DFT results

LiFeO3 (Pnna), (100) surface, 9.5 Å film / r2SCAN+rVV10 (remark: not the ground state) / ionization energy: 7.1 eV
hexagonal SnZnSeTe (P6$_{3}$mc, no. 186), two-dimensional (2D) nanosheet, 2 layers / optB86b-vdW+U (remark: doubtful) / ionization energy: 6.1 eV
monoclinic PtSe$_{2}$Br$_{2}$ (C2/m, no. 12), two-dimensional (2D) nanosheet, 2 layers / DFT-LDA / ionization energy: 6.1 eV
monoclinic ordered Ga$_{0.6}$Al$_{0.4}$P$_{0.2}$As$_{0.8}$(010) (Cm, no. 8), 4.0 Å film / DFT-LDA / ionization energy: 5.7 eV
tetragonal Sr$_{4}$BiTe$_{2}$Br(100) (I4/mmm, no. 139), 6.6 Å film / DFT (PBEsol) / ionization energy: 3.8 eV
rhombohedral silver aluminum sulfide(11$\bar{2}$0) (R$\bar{3}$m, no. 166), 12.3 Å film / hybrid DFT (HSE06) / ionization energy: 6.5 eV
monoclinic Y$_{2}$V$_{2}$O$_{7}$(110) (C2/m, no. 12), 5.3 Å film / DFT (r2SCAN) / ionization energy: 3.5 eV
AuCoS2 (P2/c), (010) surface, 16.6 Å film / DFT (r2SCAN) / ionization energy: 5.1 eV
MgCu2SiS2Se2 (Fmm2), (110) surface, 13.8 Å film / hybrid DFT (HSE06) / ionization energy: 6.3 eV
orthorhombic InAl$_{2}$Sb$_{3}$(010) (Imm2, no. 44), 20.0 Å film / HSE03 / ionization energy: 5.0 eV
Bi$_{2}$SSeI$_{2}$, bromine dopant on an iodine site (site 2 of 2) in a sheet, 1 in 12 / hybrid DFT (HSE06) (remark: doubtful) / ionization energy: 6.6 eV
orthorhombic LiSb$_{3}$O$_{4}$Cl$_{2}$(110) (Amm2, no. 38), 3.7 Å film / r2SCAN+rVV10 / ionization energy: 5.9 eV